{"compound": "silver gallium telluride (AgGaTe₂)", "space_group": "R3m", "method": "HSE06 hybrid DFT", "density of states within about 0.4 eV of the Fermi level [states/eV per atom]": 0.128}
{"compound": "Ba₆IrPt₂", "space_group": "R3̄", "method": "DFT-LDA", "density of states within about 0.4 eV of the Fermi level [states/eV per atom]": 0.616}